First-principles data

anti-NiAs-type RhB by vdW-DF3-opt1 => wavenumber of the lowest-lying optical phonon at the Brillouin zone centre (negative if imaginary) 207.8 cm⁻¹
Al1 B1 In2 N3 P1 in Amm2, orthorhombic by AM05 => ΔE_mix vs. Amm2 BAl3N3P and Amm2 BIn3N3P 49.96 meV/atom
Cl6 Cr1 Cs1 Na1 in P312, trigonal, at the lattice parameters of CsNaMoCl6 by PBEsol => DOS within ~0.2 eV of EF 0.839 states/eV per atom, degree of spin polarisation around EF 99.94 %, largest local spin magnetic moment μ_spin 1.986 μB
In5P4As in Imm2 by PBEsol (remark: without LO-TO splitting) => maximum zone-center phonon frequency (no LO-TO splitting) 330 cm⁻¹